Calculated properties

tetragonal YOCl, Ba dopant on an Y site, 1 in 8
functional: DFT-LDA
remark: doubtful: it relaxed to a cell whose proportions differ from the given one's by over 8%
substitution energy: 4.35 eV

AlSc₂YN₄ (P2/m), Si dopant on an Al site, 1 in 4
functional: DFT-LDA
substitution energy: 1.90 eV

GeBi₂Te₄, As dopant on a Te site (next to 3 Bi) in a sheet, 1 in 16
functional: r2SCAN meta-GGA
remark: doubtful: it includes the strain energy of another functional's geometry
substitution energy: 0.80 eV

ordered W₀.₅Mo₀.₅SeTe (P3m1), Cr dopant on a W site, 1 in 4
functional: rev-vdW-DF2
remark: doubtful
substitution energy: 0.20 eV

CuLa₃GeSe₇ (P6₃), As dopant on a Se site (site 1 of 3), 1 in 14
functional: PET-OMat-S (machine-learned potential)
substitution energy: 1.88 eV

ordered AlP₀.₅As₀.₅ (R3m), Ge dopant on an As site, 1 in 7
functional: r2SCAN meta-GGA
substitution energy: 2.39 eV

Si₂CGe (P6₃mc), B dopant on a C site, 1 in 8
functional: DFT (PBE)
substitution energy: -1.29 eV

ZnSiP₂ (R3m), Se dopant on a P site (next to 1 Si and 3 Zn), 1 in 14
functional: DFT (PBE)
remark: doubtful: it includes the strain energy of another functional's geometry
substitution energy: -0.32 eV